Simulation summary

V3Ru in Fm-3m by r2SCAN meta-GGA -> ρ_calc 8.03 g cm⁻³, E_compound − E_competing phases 18 meV per atom, cohesion energy 5.38 eV per atom, DOS(EF) 0.51 per eV per atom
rhombohedral potassium niobate by r2SCAN meta-GGA -> ρ_calc 4.60 g cm⁻³, E_compound − E_competing phases -65 meV per atom, cohesion energy 5.92 eV per atom; vs measured: KNbO3 (orthorhombic, Amm2): density 4.621 g/cm³ (single crystal)
Pt7IrMo in #42 by DFT-LDA -> ρ_calc 20.85 g cm⁻³, E_compound − E_competing phases 12 meV per atom, DOS(EF) 0.99 per eV per atom
β-NaFeO2-type zinc germanium nitride by r2SCAN+rVV10 -> ρ_calc 6.12 g cm⁻³, E_compound − E_competing phases -235 meV per atom, cohesion energy 4.23 eV per atom
Cr2AlY2F15 in #32 by r2SCAN meta-GGA -> ρ_calc 3.13 g cm⁻³, E_compound − E_competing phases 56 meV per atom, cohesion energy 5.35 eV per atom
Ti2Pb2BaO7 in #44 by r2SCAN meta-GGA -> ρ_calc 7.42 g cm⁻³, E_compound − E_competing phases 42 meV per atom, cohesion energy 5.71 eV per atom
Bi2Sn3Nb14 in #99 by r2SCAN+rVV10 -> ρ_calc 8.52 g cm⁻³, E_compound − E_competing phases 211 meV per atom, cohesion energy 5.78 eV per atom, DOS(EF) 0.87 per eV per atom
LiCd2AlTe4 in Pmn21 by r2SCAN+rVV10 -> ρ_calc 4.98 g cm⁻³, E_compound − E_competing phases 1 meV per atom, cohesion energy 2.93 eV per atom
ZnLi2Se2 in #31 by r2SCAN+rVV10 -> ρ_calc 3.94 g cm⁻³, E_compound − E_competing phases 38 meV per atom, cohesion energy 3.21 eV per atom
HfCuKSe3 in #11 by r2SCAN meta-GGA -> ρ_calc 5.75 g cm⁻³, E_compound − E_competing phases -29 meV per atom, cohesion energy 4.42 eV per atom
H6O12N4 in #2 by r2SCAN+rVV10 -> ρ_calc 1.87 g cm⁻³, E_compound − E_competing phases 12 meV per atom, cohesion energy 3.65 eV per atom
Na5TaWS8 in P-4 by r2SCAN meta-GGA -> ρ_calc 3.29 g cm⁻³, E_compound − E_competing phases 26 meV per atom, cohesion energy 4.15 eV per atom
Nb4O5N3 in Cm by r2SCAN meta-GGA -> ρ_calc 5.08 g cm⁻³, E_compound − E_competing phases 64 meV per atom, cohesion energy 6.66 eV per atom, DOS(EF) 0.07 per eV per atom
Hf6Sc2N7 in #225 by DFT-LDA -> ρ_calc 11.85 g cm⁻³, E_compound − E_competing phases 0 meV per atom, DOS(EF) 0.34 per eV per atom
InCo8Mg3B8 in #2 by r2SCAN meta-GGA -> ρ_calc 6.06 g cm⁻³, E_compound − E_competing phases 79 meV per atom, cohesion energy 4.92 eV per atom, DOS(EF) 0.28 per eV per atom
Ni7ZnAg23BaF48 in #2 by r2SCAN+U -> ρ_calc 6.09 g cm⁻³, E_compound − E_competing phases 29 meV per atom